Within HSE06, CaFe2O4 (Pnma) is found to have a share of the positive part of the expansion at 300 K that modes with a negative Grüneisen parameter cancel, by HSE06 of 0.00 % and a mean linear thermal expansion at 300 K in the full quasi-harmonic approximation by HSE06 of 11.4 10⁻⁶/K.